First-principles data

crystal & symmetry & system & experimental value & functional & remark & m_e* [m_e] \\
\hline
PbSi5N8 & I-4 & - & - & PBEsol & - & 0.51 \\
BiSbTe3 & - & sheet & - & PBEsol & - & 0.09 \\
Cs2LiInCl6 & R-3m, #166 & (0001) plane strained biaxially by -0.8% & - & PBEsol & - & 0.71 \\
α-Si3N4 & P31c, #159 & (0001) plane strained biaxially by +2.4% & Si3N4 (amorphous): electron mass 0.5 m_e (film, approximate value) & GFN1-xTB (tight binding) & - & 0.84 \\
Pb2HfTiO6 & P4mm & - & - & PBEsol & doubtful & 0.97 \\
Mg2SnGeN4 & Pc, #7 & (001) plane strained biaxially by +1% & - & mBJ & - & 0.30 \\
Li3SrAlTe4 & P-43m, #215 & - & - & PBE & - & 0.32 \\
KNaTaNbO6 & Pmmm, #47 & - & - & PBEsol & - & 0.39 \\
TaNbS5 & Pmm2 & - & - & PBE & doubtful: it relaxed to a cell whose proportions differ from the given one's by over 8% & 0.84 \\
KScTi2O6 & Amm2, #38 & - & - & PBEsol & - & 4.42 \\
Na2Li3F5 & I4/mmm & +1.5% biaxial strain in the (001) plane & - & PBE & - & 0.75 \\
spinel Sn3N4 & Fd-3m, #227 & external pressure of 9 GPa & - & r²SCAN & - & 0.14 \\
Sc2InN3 & P-3m1, #164 & - & - & r²SCAN & - & 0.54 \\
Sc2AlN3 & C2/m & - & - & revPBE & doubtful & 0.31 \\
Mg2CdZnO4 & Imm2, #44 & - & - & PBE+D3 & - & 0.21 \\
TaNbAs2O10 & Pm & - & - & PBEsol & - & 0.40 \\
LaScO3 & P3m1, #156 & - & - & PBEsol & - & 1.01 \\
BaHgGeSe4 & Ama2, #40 & +5.4% shear, axes [001] and [010] & - & PBEsol & - & 0.47 \\
ordered In0.75Al0.25N & P3m1, #156 & - & - & PBEsol & doubtful: the gap is so narrow that the bands may be inverted & 0.04 \\
ordered AlAs0.5Sb0.5 & R3m, #160 & - & - & PBEsol & - & 0.10 \\
ZnSn2GeO4 & Cm, #8 & - & - & rev-vdW-DF2 & - & 0.46 \\
alpha-PbO & P4/nmm, #129 & - & - & r²SCAN & - & 0.32 \\
Sn2SSe & Pmn21 & -0.5% uniaxial strain along [001] & - & vdW-DF-C09 & doubtful & 0.22 \\
SrCaZr2O6 & P4/mmm, #123 & - & - & r²SCAN & - & 0.52 \\